{"compound": "Cs2LiGdI6", "space_group": "#225", "method": "r²SCAN+rVV10", "Cs 5p electron count per atom (filled states)": 6.0, "band center ε_5p − E_VBM of occupied Cs states [eV]": -7.49, "Gd 5d electron count per atom (filled states)": 1.9, "Gd 4f electron count per atom (filled states)": 7.1, "band center ε_4f − E_VBM of occupied Gd states [eV]": -4.54, "I 5p electron count per atom (filled states)": 5.5}
{"compound": "Sc4Pd7Ge6", "space_group": "#229", "method": "r2SCAN", "Ge 4p electron count per atom (filled states)": 3.0, "mean energy of the filled germanium 4p states measured from the Fermi level [eV]": -3.63}
{"compound": "CaAl2Ge2", "space_group": "#164", "method": "r2SCAN", "Al 3p electron count per atom (filled states)": 1.9, "mean energy of the filled aluminum 3p states measured from the Fermi level [eV]": -4.82, "Ge 4s electron count per atom (filled states)": 1.4, "mean energy of the filled germanium 4s states measured from the Fermi level [eV]": -8.84, "Ge 4p electron count per atom (filled states)": 3.6, "mean energy of the filled germanium 4p states measured from the Fermi level [eV]": -2.92}
{"compound": "NdCo5P3", "space_group": "#62", "method": "r2SCAN", "Nd 5d electron count per atom (filled states)": 2.6, "mean energy of the filled neodymium 5d states measured from the Fermi level [eV]": -3.45, "Co 3d electron count per atom (filled states)": 7.9, "mean energy of the filled cobalt 3d states measured from the Fermi level [eV]": -2.08, "P 3p electron count per atom (filled states)": 3.7, "mean energy of the filled phosphorus 3p states measured from the Fermi level [eV]": -5.09}
{"compound": "Rh2PdGa2", "space_group": "P4/mbm", "method": "r2SCAN", "Rh 4d electron count per atom (filled states)": 8.4, "mean energy of the filled rhodium 4d states measured from the Fermi level [eV]": -2.42, "Pd 4d electron count per atom (filled states)": 9.3, "mean energy of the filled palladium 4d states measured from the Fermi level [eV]": -2.45, "Ga 4s electron count per atom (filled states)": 1.0, "mean energy of the filled gallium 4s states measured from the Fermi level [eV]": -7.35}
{"compound": "PuRh2Si2", "space_group": "#139", "method": "r2SCAN", "Si 3p electron count per atom (filled states)": 2.6, "mean energy of the filled silicon 3p states measured from the Fermi level [eV]": -3.77}
{"compound": "C16H16Se2", "space_group": "#14", "method": "r²SCAN+rVV10", "C 2p electron count per atom (filled states)": 3.1, "H 1s electron count per atom (filled states)": 0.7, "band center ε_1s − E_VBM of occupied H states [eV]": -5.83, "Se 4p electron count per atom (filled states)": 4.1, "band center ε_4p − E_VBM of occupied Se states [eV]": -2.02}
{"compound": "SrIrO3", "space_group": "#2", "method": "r2SCAN", "Ir 5d electron count per atom (filled states)": 6.7, "mean energy of the filled iridium 5d states measured from the Fermi level [eV]": -3.84, "O 2p electron count per atom (filled states)": 5.0, "mean energy of the filled oxygen 2p states measured from the Fermi level [eV]": -4.37}
{"compound": "CsCd13", "space_group": "#226", "method": "r2SCAN", "Cs 5p electron count per atom (filled states)": 6.0, "mean energy of the filled cesium 5p states measured from the Fermi level [eV]": -9.45, "Cd 4d electron count per atom (filled states)": 10, "mean energy of the filled cadmium 4d states measured from the Fermi level [eV]": -9.37}
{"compound": "La3Co2In3", "space_group": "#12", "method": "r2SCAN", "La 5d electron count per atom (filled states)": 2.3, "mean energy of the filled lanthanum 5d states measured from the Fermi level [eV]": -2.09, "La 4f electron count per atom (filled states)": 0.2, "mean energy of the filled lanthanum 4f states measured from the Fermi level [eV]": -1.28, "Co 3d electron count per atom (filled states)": 8.0, "mean energy of the filled cobalt 3d states measured from the Fermi level [eV]": -1.54}
{"compound": "Y2NiCu", "space_group": "Amm2", "method": "r2SCAN", "Y 4d electron count per atom (filled states)": 2.2, "mean energy of the filled yttrium 4d states measured from the Fermi level [eV]": -1.91, "Ni 3d electron count per atom (filled states)": 8.9, "mean energy of the filled nickel 3d states measured from the Fermi level [eV]": -1.75, "Cu 3d electron count per atom (filled states)": 9.7, "mean energy of the filled copper 3d states measured from the Fermi level [eV]": -3.49}
{"compound": "CaZr4Se8", "space_group": "R-3m", "method": "r²SCAN+rVV10", "Zr 4d electron count per atom (filled states)": 2.8, "Se 4p electron count per atom (filled states)": 4.6, "mean energy of the filled selenium 4p states measured from the Fermi level [eV]": -3.67}
{"compound": "BaMg3Ni", "space_group": "#221", "method": "r2SCAN", "Ba 5p electron count per atom (filled states)": 6.0, "mean energy of the filled barium 5p states measured from the Fermi level [eV]": -13.96, "Ni 3d electron count per atom (filled states)": 9.2, "mean energy of the filled nickel 3d states measured from the Fermi level [eV]": -1.55}
{"compound": "Sc6Pt5Ge", "space_group": "P2/m", "method": "r2SCAN", "Sc 3d electron count per atom (filled states)": 1.8, "mean energy of the filled scandium 3d states measured from the Fermi level [eV]": -2.88, "Pt 5d electron count per atom (filled states)": 9.0, "mean energy of the filled platinum 5d states measured from the Fermi level [eV]": -3.77, "Ge 4s electron count per atom (filled states)": 1.5, "mean energy of the filled germanium 4s states measured from the Fermi level [eV]": -8.97}
{"compound": "Y2PtCu3Ga4", "space_group": "#115", "method": "r2SCAN", "Ga 4s electron count per atom (filled states)": 1.2, "mean energy of the filled gallium 4s states measured from the Fermi level [eV]": -6.85, "Ga 4p electron count per atom (filled states)": 2.5, "mean energy of the filled gallium 4p states measured from the Fermi level [eV]": -3.05}
{"compound": "SrLaCuGaO5", "space_group": "#9", "method": "r²SCAN+U", "La 5d electron count per atom (filled states)": 1.1, "band center ε_5d − E_VBM of occupied La states [eV]": -3.29, "La 4f electron count per atom (filled states)": 0.2, "band center ε_4f − E_VBM of occupied La states [eV]": -2.38, "Cu 3d electron count per atom (filled states)": 9.2, "band center ε_3d − E_VBM of occupied Cu states [eV]": -3.58}